First-principles data

According to r²SCAN, GaInZn₄O₇ (space group P6₃/mmc) (-2.4% biaxial strain parallel to (0001)) has a lowest zone-center optical phonon frequency (negative if imaginary) of 22.46 cm-1, an average ε_∞ of 4.117 and a directionally averaged long-wavelength refractive index of 2.029.
At the HSE level, RbOsF6 (space group R-3) shows a lowest zone-center optical phonon frequency (negative if imaginary) of 29.65 cm-1.
At the GGA-PBEsol level, SrLaNaSSe2 (space group Cmcm) (on the lattice of SrLaAgSSe2) shows a lowest zone-center optical phonon frequency (negative if imaginary) of 38.01 cm-1.
At the r²SCAN level, corundum-type V₂O₃ shows a lowest zone-center optical phonon frequency (negative if imaginary) of 163.5 cm-1.
At the vdW-DF3-opt2 level, Rh₃W (space group Pm3̄m) shows a lowest zone-center optical phonon frequency (negative if imaginary) of 96.94 cm-1.
At the r²SCAN+D3(BJ) level, Ga₂Tl₂S₃Te (space group P3m1) (under 2 GPa) shows a lowest zone-center optical phonon frequency (negative if imaginary) of 22.69 cm-1.
According to r²SCAN, SnAgSb (space group F4̄3m) (+0.75% uniaxial deformation along [001]) has a lowest zone-center optical phonon frequency (negative if imaginary) of 37.74 cm-1.
At the r²SCAN level, Cd₂SnNa₂Te₄ (space group C2/m) shows a lowest zone-center optical phonon frequency (negative if imaginary) of -44.29 cm-1, an average ε_∞ of 8.198 and a directionally averaged long-wavelength refractive index of 2.863.
At the PBEsol+D3(BJ) level, BeS (space group P3̄m1) (-1% biaxial strain parallel to (0001)) shows a lowest zone-center optical phonon frequency (negative if imaginary) of 167.7 cm-1.
At the r²SCAN level, Sn₂Au₂Ba (space group I4/mmm) (+4.5% [110]/[001] shear strain) shows a lowest zone-center optical phonon frequency (negative if imaginary) of 42.26 cm-1.
According to SOGGA11, CrN₂ (space group P6₃/mmc) has a lowest zone-center optical phonon frequency (negative if imaginary) of 210.1 cm-1.
According to HSE, Ga₃BP₄ (space group P4̄m2) (+2.25% biaxial strain in (001), no Poisson relaxation) has a lowest zone-center optical phonon frequency (negative if imaginary) of 97.06 cm-1.
At the r²SCAN+rVV10 level, YTeH (space group C2/m) shows a lowest zone-center optical phonon frequency (negative if imaginary) of -117.7 cm-1.
At the r²SCAN level, Nb₃N (space group P6̄m2) (with the lattice vectors of Re₃N) shows a lowest zone-center optical phonon frequency (negative if imaginary) of -154.9 cm-1.
According to GGA-PBEsol, In₂ScGaN₄ (space group Cm) (-1% biaxial strain parallel to (100)) has a lowest zone-center optical phonon frequency (negative if imaginary) of 114.4 cm-1.
At the r²SCAN level, ordered Hg₀.₅Mg₀.₅Se (space group Pmc2₁) shows a lowest zone-center optical phonon frequency (negative if imaginary) of 20.91 cm-1.